Computed values

Mg4TiPt5(110) in P4/mmm, tetragonal, 8.3 Å slab / r²SCAN+SOC / work function 4.21 eV
Sn3TeSe8, Bi_Se defect (next to 3 Sn) in a sheet, site fraction 1/24 / PBEsol (remark: doubtful) / work function 5.60 eV